La2SbSe (R-3m) was studied in DFT-LDA (remark: doubtful: it includes the strain energy of another functional's geometry), where its energy of formation equals -1.62 eV/atom. Measurements on TiNi3 (P63/mmc) find a formation enthalpy of -140.3 kJ/mol. D022-TiNi3 was studied in TM (remark: doubtful: it includes the strain energy of another functional's geometry), where its energy of formation equals -0.41 eV/atom. MnNi3Te4 (P-43m) was studied in optB86b-vdW (remark: not the ground state; doubtful: it includes the strain energy of another functional's geometry), where its energy of formation equals -0.11 eV/atom. FeCo2SiGe (Pmma) was studied in MACE-MPA-0 (machine-learned potential), where its energy of formation equals -0.27 eV/atom. Cs4Bi2O5 (Cm) was studied in SCAN+rVV10 (remark: doubtful: it includes the strain energy of another functional's geometry), where its energy of formation equals -1.45 eV/atom. Within DFT (PBEsol), Pt3AuSb8 (R-3) is found to have an energy of formation of -0.39 eV/atom. Cr4Ni (Fmmm) was studied in PET-OMat-S (machine-learned potential), where its energy of formation equals 0.05 eV/atom. Within MACE-MPA-0 (machine-learned potential), Ba2SiS4 (P2_1/m) is found to have an energy of formation of -1.64 eV/atom. In3GaTeSe3 (Pm) was studied in rev-vdW-DF2, where its energy of formation equals -0.44 eV/atom. Within r2SCAN+SOC, Ir2InGa (P4/mmm) is found to have an energy of formation of -0.27 eV/atom. HfPdSb (P-62m) was studied in PET-OMat-S (machine-learned potential), where its energy of formation equals -0.55 eV/atom. Within r2SCAN meta-GGA, Fe2Ni3Pt4 (Fmm2) (remark: doubtful: it includes the strain energy of another functional's geometry) is found to have an energy of formation of -0.23 eV/atom. Within PBEsol+D3(BJ), an atomically thin sheet of Sn3S4Se2 (C2/m) (1 layer) (remark: doubtful: it includes the strain energy of another functional's geometry) is found to have an energy of formation of -0.39 eV/atom. Sr2NiGe (R3m) was studied in r2SCAN meta-GGA, where its energy of formation equals -0.42 eV/atom. Within DFT-LDA, an atomically thin sheet of WReTe4 (P-1) (1 layer) (remark: doubtful: it includes the strain energy of another functional's geometry) is found to have an energy of formation of 0.10 eV/atom. TaNb2Mo7W (Cm) was studied in r2SCAN+rVV10 (remark: doubtful: it includes the strain energy of another functional's geometry), where its energy of formation equals -0.10 eV/atom.